Calculated properties

reaction Ru(dmpd)2* → Ru(dmpd)* + dmpd* on Ru(0001) precovered with 3.8 NH per nm², 1.59 nm² cell, dmpd: 2,4-dimethylpentadienyl | RPBE//rev-vdW-DF2 (remark: the path may rise further; any barrier to entering the layer is left out; only an estimate, as no saddle converged) | transition-state energy referenced to the vapor-phase reactant: 2.43 eV
dissociation of adsorbed N2H4 into adsorbed NH2NH and H on Ir(111) with 1.9 preadsorbed Cp ligands per nm², slab area 1.61 × 10⁻¹⁴ cm² per cell | optB88-vdW//rev-vdW-DF2 (remark: the same calculation in rev-vdW-DF2 missed its lab check on clean surfaces' barriers; the layer has a lower arrangement that the search missed; any barrier to entering the layer is left out) | transition-state energy referenced to the vapor-phase reactant: -0.51 eV
surface reaction Si3H8* → SiH3SiHSiH3* + H* on silicon-terminated TaSi2(10-12) precovered with 3.9 N(CH3)2/nm², slab area 1.53 × 10⁻¹⁴ cm² per cell | rev-vdW-DF2 (remark: this method missed its lab check on clean surfaces' barriers; the saddle has no imaginary mode on a rigid slab; the layer rearranges into a higher form than its reference, and a lower one may exist; the saddle is mainly another motion than the bond's breaking) | transition-state energy referenced to the vapor-phase reactant: 0.34 eV
the reaction CH3OH* → CH2OH* + H* on Mo(110) precovered with 2.3 acac per nm², 1.75 nm² cell, acac: acetylacetonate | RPBE//rev-vdW-DF2 (remark: the layer has a lower arrangement that the search missed; the barrier may be too high, as the path starts above the reactants' lowest state; any barrier to entering the layer is left out) | transition-state energy referenced to the vapor-phase reactant: 1.29 eV